[r2SCAN] Sc13Ni6In (#166): wavelength of the reflectance dip = 420 nm, reflectance at the dip = 46 %
[r2SCAN] LaMgSi2 (#141): wavelength of the reflectance dip = 460 nm, reflectance at the dip = 50 %
[r2SCAN+rVV10] vacancy-ordered double perovskite Rb2PdI6: wavelength of the reflectance dip = 540 nm, reflectance at the dip = 6 %
[r2SCAN] RuIrCuSi (#216): wavelength of the reflectance dip = 540 nm, reflectance at the dip = 44 %
[r2SCAN+rVV10] LaY5Te6 (#12): wavelength of the reflectance dip = 470 nm, reflectance at the dip = 9 %
[r2SCAN+rVV10] CuTa2S4 (#156): wavelength of the reflectance dip = 480 nm, reflectance at the dip = 31 %
[r2SCAN] TiTaGaN (#187): wavelength of the reflectance dip = 600 nm, reflectance at the dip = 48 %
[r2SCAN] Sc2Ir3In (#164): wavelength of the reflectance dip = 410 nm, reflectance at the dip = 35 %
[r2SCAN] VCoNiZn (#99): wavelength of the reflectance dip = 560 nm, reflectance at the dip = 53 %
[r2SCAN] Zn5Ga2Al12 (Immm): wavelength of the reflectance dip = 690 nm, reflectance at the dip = 75 %
[r2SCAN] Y3ScRh4 (#123): wavelength of the reflectance dip = 450 nm, reflectance at the dip = 30 %
[r2SCAN] Ca2IrAl3 (#194): wavelength of the reflectance dip = 550 nm, reflectance at the dip = 49 %
[r2SCAN] YZrRh2 (#123): wavelength of the reflectance dip = 440 nm, reflectance at the dip = 37 %
[r2SCAN] MgIrB (P-6m2): wavelength of the reflectance dip = 570 nm, reflectance at the dip = 36 %
[r2SCAN] Sr2Zn3Ga (#8): wavelength of the reflectance dip = 720 nm, reflectance at the dip = 57 %
[r2SCAN] Ca4RuGa (C2/c): wavelength of the reflectance dip = 390 nm, reflectance at the dip = 46 %